compound & symmetry & case & theory & remark & result \\
\hline
PbScIO$_{6}$ & P312 & F$_{\mathrm{i}}^{0}$ center, vs. pure elements, 27 atoms/cell & SOGGA & doubtful: it includes the strain energy of another functional's geometry & formation enthalpy -1.00 eV \\
TiNi3 & I4/mmm & (100) surface, 3.5 Å film & MACE-MPA-0 (machine-learned potential) & - & γ$_{surf}$ 2.28 J m⁻² \\
VTa$_{2}$O$_{6}$ & P-31m & neutral vanadium self-interstitial, 27-atom host supercell & M05 & - & theoretical maximum gap around the Fermi energy 1.652 eV; theoretical gap between the highest occupied and lowest unoccupied levels 1.652 eV; M$_{tot}$ per cell 10 μB; max. atomic spin moment m$_{s}$ 2.466 μB \\
Sn$_{5}$PbSe$_{6}$ & C2/m & (010) facet, t$_{film}$ = 12.7 Å & HSEsol+SOC & - & theoretical band-gap energy 0.91 eV \\
Ni$_{2}$PdSc$_{3}$ & P4/mmm & (110) facet, t$_{film}$ = 4.5 Å & hybrid DFT (HSE06) & - & WF 3.17 eV \\
Al$_{8}$Cu$_{2}$Ni$_{2}$Pt$_{3}$Co & I4mm & - & DFT-PBEsol & - & volume 13.0 Å^3/atom \\
ReCs$_{3}$O$_{4}$ & I-42m & (100) facet, t$_{film}$ = 10.1 Å & DFT (r2SCAN) & - & electron affinity 2.03 eV \\
Sc$_{12}$Te$_{11}$BrS$_{12}$ & Imm2 & - & r2SCAN+D3(BJ)-ATM & - & DOS within ~0.4 eV of E$_{F}$ 0.290 states/eV per atom \\
lacunar spinel V$_{4}$GeSe$_{8}$ & - & (001) facet, t$_{film}$ = 5.0 Å & BLYP & - & net spin moment 0.30 μB per atom \\
Ge6TeSe3S2 & P1 & - & PET-MAD-S 1.6 (machine-learned potential) & doubtful: it relaxed to a cell whose proportions differ from the given one's by over 8% & θ$_{D}$ from elastic constants 199.1 K \\
AlW$_{2}$V$_{3}$ & P4/mmm & (110) facet, t$_{film}$ = 8.8 Å & r2SCAN+D3(BJ) & - & DOS within ~0.2 eV of E$_{F}$ 0.873 states/eV per atom \\
Y3Ni2Ag3 & P-62m & - & DFT (r2SCAN) & - & volume 20.3 Å^3/atom \\
Ga$_{2}$InPAs$_{2}$ & P3m1 & Si$_{\mathrm{P}}$ center (site 2 of 2), 1 in every 8 substituted & DFT (r2SCAN) & - & substitution energy E$_{sub}$ 1.52 eV \\
ordered Sr$_{0.5}$Ca$_{0.5}$RuGe & P4mm & Ca$_{\mathrm{Sr}}^{0}$ center, 24-atom host supercell & DFT-PBEsol & - & DOS within ~0.4 eV of E$_{F}$ 0.457 states/eV per atom \\
HgZnSSe & Pm & - & DFT-PBEsol & - & Hill-averaged shear modulus G$_{H}$ 20.82 GPa; Young's modulus (Voigt–Reuss–Hill average) 56.08 GPa; isotropic Poisson ratio (VRH) 0.347; aggregate compressional wave velocity V$_{P}$ 3.663 km s⁻¹; shear sound speed (polycrystalline) 1.774 km s⁻¹; θ$_{D}$ from elastic constants 206.8 K \\
AgNiO2 & - & (001) film, about 7 Å thick (on the ordered crystal's own axes), with Cu for the outermost Ag & DFT-PBEsol & - & WF 4.93 eV \\
Zn$_{4}$PtLa$_{5}$ & P4/mmm & (110) facet, t$_{film}$ = 10.5 Å & optB88-vdW & - & WF 3.08 eV \\
SnTiS$_{3}$Se & Imm2 & As$_{\mathrm{Se}}$ center, 1 in every 6 substituted & hybrid DFT (HSE06) & - & substitution energy E$_{sub}$ 1.44 eV \\
BiMgSrI & R-3m & sheet, layer number N = 1 & DFT (LDA) & doubtful: it includes the strain energy of another functional's geometry & heat of formation -1.13 eV atom⁻¹ \\
GeSi$_{3}$C & Cm & V$_{\mathrm{C}}^{0}$ center (next to 1 Ge and 3 Si), vs. pure elements, 40 atoms/cell & DFT (r2SCAN) & - & formation enthalpy -0.93 eV \\
Cu2ZnAl2 & Pmmn & (100) surface, 8.1 Å film & DFT-PBEsol & - & γ$_{surf}$ 1.42 J m⁻² \\
HfTi4C2N3 & C2/m & (001) surface, 4.8 Å film & DFT (r2SCAN) & - & DOS within ~0.2 eV of E$_{F}$ 0.337 states/eV per atom \\
AlAu$_{2}$Pd$_{3}$ & Cmmm & Zn$_{\mathrm{Pd}}$ center (13-fold site), 16.7% Zn doping & vdW-DF3-opt1 & - & DOS within ~0.4 eV of E$_{F}$ 0.297 states/eV per atom \\
UCs$_{2}$I$_{6}$ & Fm-3m & - & DFT (r2SCAN) & - & heat of formation -1.63 eV atom⁻¹ \\